At the HSE06 level, a (110)-oriented tetragonal Ag2ClBr surface [No. 122] (8.5 Å slab) shows a calculated energy band gap of 2.82 eV. At the PBEsol level, Fe2Pt4Ni3 [C2/m] shows a calculated energy band gap of 0.00 eV. At the HISS+SOC level, a (100)-oriented tetragonal LaNiGa3 surface [No. 119] (8.4 Å slab) shows a calculated energy band gap of 0.00 eV. At the PBEsol+DMFT level, HfTi2Al4 [I4/mmm] shows a calculated energy band gap of 0.00 eV. At the HSEsol level, a (100)-oriented slab of CaPdAuGa2 (roughly 8 angstroms thick, using the ordered phase's crystallographic axes) shows a calculated energy band gap of 0.00 eV. According to r2SCAN, a (100)-oriented orthorhombic Ir5Pt surface [No. 65] (3.8 Å slab) has a calculated energy band gap of 0.00 eV. According to OFR2, orthorhombic NbMoW2 [No. 44] has a calculated energy band gap of 0.00 eV. According to rVV10, a (110)-oriented Heusler ScPd2In surface (9.2 Å slab) has a calculated energy band gap of 0.00 eV. According to r2SCAN, orthorhombic Ni4Al [No. 74] has a calculated energy band gap of 0.00 eV.